Simulation summary

O_i point defect near the interface of a-HfO2 on a-InGaZn4O7 (d = 0.1 Å from interface 2 into the a-InGaZn4O7, bonded to 2 O (charge +2), bonded to 1 Ga, 1 Hf and 1 Zn (charge -2)) was studied in HISS (remark: one site in one model; shallow levels aren't counted), where its stable charge state at the VBM of amorphous InGaZn4O7 equals 2 e and its stable charge state with the Fermi level at the conduction band minimum of a-InGaZn4O7 equals -2 e.